[r²SCAN] Zr2Hf2N3 [R-3m], neutral Vac_N defect: vacancy-induced change in total magnetic moment = 0.00 μ_B
[r²SCANh] Sn7WO16 [C2]: average volume per atom = 12 Å³ per atom